InGaZnO4 in a low-density amorphous state at 4.75 g/cm³, O atom (bonded to 2 Ga; to 1 In and 2 Ga without the defect; 2.48 Å from the defect) at an O vacancy (charge +2; the missing O was bonded to 1 In and 1 Ga; nearest metals In at 2.4 Å, Ga at 2.5 Å, In at 3.0 Å, Ga at 3.3 Å and Zn at 3.3 Å) | r2SCAN (remark: such values missed their lab check; a learned potential made the glass; includes a lasting rearrangement of the glass) | quadrupole coupling C_Q of ¹⁷O -5.81 MHz | field-gradient asymmetry η 0.44